Calculated properties

the reaction MoO2I2(g) + 2 N2H4(g) → Mo(s) + 2 H2(g) + 2 N2(g) + 2 H2O(g) + 2 I(g) by rev-vdW-DF2 (remark: this method missed its lab check, putting depositions too far uphill) => electronic reaction energy 2.41 eV, reaction free energy with each gas at 1 bar (200 °C) -1.08 eV, reaction free energy with each gas at 1 bar (300 °C) -1.68 eV, reaction free energy with each gas at 1 bar (400 °C) -2.29 eV
reaction Rh(acac)(cod)(g) → Rh(s) + CH2CO(g) + 5 C2H2(g) + CO(g) + 7/2 H2(g), acac: acetylacetonate, cod: 1,5-cyclooctadiene by r²SCAN+rVV10//rev-vdW-DF2 (remark: this method missed its lab check, putting depositions too far uphill) => electronic reaction energy 16.75 eV, reaction free energy with each gas at 1 bar (200 °C) 8.18 eV, reaction free energy with each gas at 1 bar (300 °C) 6.69 eV, reaction free energy with each gas at 1 bar (400 °C) 5.18 eV
reaction Ru(chd)(CO)3(g) + 3/2 O2(g) → Ru(s) + C6H6(g) + 3 CO2(g) + H2(g), chd: 1,3-cyclohexadiene by optB88-vdW//rev-vdW-DF2 (remark: this method missed its lab check, putting depositions too far uphill) => electronic reaction energy -6.96 eV, reaction free energy with each gas at 1 bar (200 °C) -8.46 eV, reaction free energy with each gas at 1 bar (300 °C) -8.74 eV, reaction free energy with each gas at 1 bar (400 °C) -9.01 eV
formation of solid iridium from Ir(CH2CHCH2)3(g) and 9 NH3(g) with release of 9 HCN(g) and 33/2 H2(g) by optB88-vdW//rev-vdW-DF2 (remark: this method missed its lab check, putting depositions too far uphill) => electronic reaction energy 17.18 eV, reaction free energy with each gas at 1 bar (200 °C) 3.69 eV, reaction free energy with each gas at 1 bar (300 °C) 1.65 eV, reaction free energy with each gas at 1 bar (400 °C) -0.44 eV